First-principles data

| crystal | space group | method | crystal density [g/cm^3] | nearest-neighbor distance averaged over all atoms [Å] | lattice parameter along the a axis [Å] | lattice parameter c [Å] | mean distance d_avg of the 4 nearest atoms from the Br site [Å] |
|---|---|---|---|---|---|---|---|
| Hg2AsBr | R3m | PBEsol | 7.372 | 2.641 | 4.465 | 21.76 | 2.991 |